First-principles data

| Crystal | Space group | Method | Volume [Å^3/atom] |
|---|---|---|---|
| NbPt | P2/m | r²SCAN | 16 |
| C12H12Br2Cl2AgN2 | #2 | rVV10 | 12 |